LiTlNd2Mo4O16 (C2/c), Nb on Mo's site, site 8f at 0.02 0.06 0.09, in the growth that favours it most by r2SCAN with HSE06 band edges (remark: further charges may be stable) => formation energy ΔEf with the Fermi level at the center of the bandgap 0.57 eV
stannite ZnCu2SiTe4 (I-42m, No. 121), Mn at the Zn position, in the growth that favours it most by r2SCAN+rVV10 with HSE06 band edges => formation energy ΔEf with the Fermi level at the center of the bandgap 0.11 eV